Computed values

Crystal, Space group, Theory, Bulk modulus [GPa]
RuPt3, No. 221, PBEsol, 303
MnCo, No. 62, r2SCAN, 308